Simulation summary

| Compound | Case | Functional | Remark | ¹⁷O QCC (C_Q) [MHz] | Quadrupole asymmetry parameter η |
|---|---|---|---|---|---|
| amorphous phase of InGaZnO$_4$ (270 K/ps quench) | O atom (of a hydroxyl; neighbours Zn at 2.06 Å (which has 4 O), In at 2.11 Å (5 O), Zn at 2.26 Å (5 O); H at 0.978 Å; 0.98 Å from the defect) at interstitial H (charge +1; as a hydroxyl; nearest metals Zn at 2.2 Å, Ga at 2.4 Å, Zn at 2.6 Å, Zn at 2.7 Å and In at 2.7 Å) | r2SCAN | such values missed their lab check; a learned potential made the glass; the sign means little, as η is near 1 | -5.40 | 0.91 |